Task: estimate the PBEsol result for MnIrCaSi2 (#119).
Answer: bulk modulus 133 GPa

Task: estimate the PET-MAD-S 1.6 (machine-learned potential) result for GaSc6YN8 (#65).
Answer: bulk modulus 189 GPa

Q: What does GFN1-xTB (tight binding) give for SnC5Si2 (#82)?
A: The bulk modulus is 242 GPa.

Q: What does HSE06 give for KSeBiS (#8) (remark: doubtful: the cell is unstable against strain in DFT)?
A: The bulk modulus is 12 GPa.

Task: estimate the PBEsol result for Cu3Au3Ti2ZrHf3 (#35) (remark: doubtful: it relaxed to a cell whose proportions differ from the given one's by over 8%).
Answer: bulk modulus 148 GPa

Task: estimate the HSE06 result for RuMnNb2 (#225).
Answer: bulk modulus 248 GPa

Task: estimate the PBEsol result for Sc2Cu2GeSn (#156).
Answer: bulk modulus 104 GPa

Task: estimate the PET-OMAD-S (machine-learned potential) result for CuAu-ordered Al0.5Ga0.5N.
Answer: bulk modulus 188 GPa

Q: What does SevenNet-0 (machine-learned potential) give for Al3BSb3As (#38)?
A: The bulk modulus is 64 GPa.

Task: estimate the PET-OMat-S (machine-learned potential) result for Co6Ti4ZrLu (#139).
Answer: bulk modulus 144 GPa

Q: What does r2SCAN give for Cd2MgSe3 (#164)?
A: The bulk modulus is 69 GPa.

Q: What does PBEsol give for ordered InSe0.5S0.5 (#31) (remark: doubtful: it relaxed to a cell whose proportions differ from the given one's by over 8%)?
A: The bulk modulus is 33 GPa.